Computed values

Formula; Symmetry; Method; Remark; Highest phonon wavenumber at q = 0 (without LO–TO splitting) [cm-1]
MgHgS2; P-4m2; LDA; without LO-TO splitting; 359
ScAlN2; R-3m; PBEsol; without LO-TO splitting; 680